According to r²SCAN, a Ga atom (bonded to 4 O; 2.65 Å from the defect) at an O vacancy with one H 2.2 Å away (charge -1; as H on metal; the missing O was bonded to 2 Ga and 1 Zn; the metals nearest to the vacant site are Ga at 1.2 Å, Zn at 1.9 Å, Ga at 2.4 Å, Ga at 2.7 Å and Zn at 3.1 Å) in amorphous Ga-Zn oxide (Ga:Zn = 2:1) (remark: not checked against measurements; a learned potential made the glass; metals trap two of the electrons; without the cell's charged background, about 0.2 eV higher per unit of positive charge; with the core hole its sign may differ) has an initial-state Ga 1s binding-energy shift (relative to its element's mean in the defect-free film) of 0.04 eV and an initial-state Ga 1s binding-energy shift (relative to the same atom without the defect) of 0.21 eV.